Calculated properties

VASP (PBEsol with hybrid band edges) gives a crystal of SnSe grown under hydrogen at 10^0 bar, anion share 1 and a temperature of 700 °C, with sodium doping of 10^17.5 per cm³ a log10 of the holes per cm³ of 19.75, a log10 of the compensating charge per cm³ of 16.07 and a supersaturation of -0.752 eV.
r2SCAN+rVV10 gives ThAl2(10-12) (P6/mmm, no. 191) a work function of 3.63 eV.
GGA-PBEsol gives TiN on 9 monolayers of AlN on −2.4%-strained GaN with indium in atomic plane 3 of the channel (remark: planes in order from the GaN) a least buckling of a nitride plane of 0.60 Å and a depth of the electron gas of 5.76 Å.
r2SCAN+rVV10 gives Ba2ThC6(021) (Cmmm, no. 65) a surface energy of 0.59 J/m².
r2SCAN meta-GGA predicts that ordered Hf0.5Ti0.5N (I4_1/amd, no. 141) has a calculated band gap of 0.00 eV.
r2SCAN+rVV10 predicts that Li2CeAs2 (P-3m1, no. 164) has a density of 4.74 g/cm³, an energy above competing phases of 14 meV/atom and a cohesive energy of 3.87 eV/atom.
r2SCAN+D4 gives AgGeSb2Te5 (P3m1) a volume of 28.9 Å³ per atom.
r2SCAN meta-GGA gives Tb3NbO7 (Cmcm, no. 63) (remark: 4f moments left out) a net moment of 0.00 μB per atom.
r2SCAN, with faces that a learned potential relaxed and DFT didn't gives NbPS (Immm) a formation energy of a 5 nm particle, from slabs that a learned potential relaxed and DFT didn't of -0.824 eV per atom.
r2SCAN+rVV10 predicts that the (20-21) surface of ThIr3Si2 (P6/mmm) has a surface energy of 2.06 J/m².
r2SCAN meta-GGA predicts that AcRuGa2 (P2_1/m, no. 11) has a volume of 22.1 Å³ per atom.
r2SCAN+rVV10 gives SrSn3S4 (Cm) a volume of 25.4 Å³ per atom.